Computed values

With r²SCAN, we obtain for TmCo2B2C(001) surface in I4/mmm (top layer B, then 2 Co) a work function of 5.48 eV. Calculations on Ca3AgAl3Ge2(11-21) surface in P-62m (top layer 2 Ge, then 2 Ca) with r²SCAN yield a work function of 3.78 eV. Calculations on HoCu4Cd(100) surface in F-43m (top layer 2 Cu, then Cd) with r²SCAN yield a work function of 4.03 eV. With r²SCAN, we obtain for the (001) surface of Ti13S24 in P-1 (ending in S (out of 4 S) over half a plane of Ti, 3 S (out of 4 S), 2 Ti, 4 S, 2 Ti, 4 S and 3 Ti) a work function of 5.41 eV. Calculations on Sc3Rh5B2(210) surface in P4/mbm (top layer ScRh2 (out of Sc3Rh3), then Sc) with r²SCAN yield a work function of 4.05 eV. Calculations on the (01-11) surface of LiYbCu2P2 in P-3m1 (ending in Li over Cu) with r²SCAN yield a work function of 2.98 eV. Calculations on TiFe6Ge6(0001) surface in P6/mmm (top layer Ge, then 3 Fe) with r²SCAN yield a work function of 5.12 eV. Calculations on LaRhIrGe2(101) surface in P4/nmm (top layer 2 La, then RhGe) with r²SCAN yield a work function of 2.26 eV. With r²SCAN, we obtain for Ca2Mn3CuGe4(001) surface in P-4m2 (top layer a half layer of Ca, then Ge and MnCu) a work function of 2.56 eV. With r²SCAN, we obtain for skutterudite Co2Ge3S3(01-12) surface in R-3 (top layer a half layer of S, then Ge2S2) a work function of 4.89 eV. With r²SCAN, we obtain for the (10-10) surface of NiPdP in P-62m (ending in Pd over P) a work function of 4.89 eV. With r²SCAN, we obtain for the (001) surface of Ti4O5 in I4/m (ending in Ti4O5 over Ti4O5) a work function of 2.01 eV. Calculations on ErB2C2(100) surface in P4/mbm (top layer a half layer of Er, then B) with r²SCAN yield a work function of 2.33 eV. Calculations on Dy2NiSn6(010) surface in Cmmm (top layer 2 Sn, then Ni) with r²SCAN yield a work function of 4.38 eV. With r²SCAN, we obtain for Ba2Ir2Ga2B(20-1) surface in C2/m (top layer Ga, then Ir) a work function of 3.74 eV. With r²SCAN, we obtain for EuCuAs(10-11) surface in P63/mmc (top layer a half layer of Eu, then Cu) a work function of 2.43 eV.